Task: estimate the r²SCAN result for Al3PAs2 (space group Imm2).
Answer: cell volume per atom 22.0 Å³/atom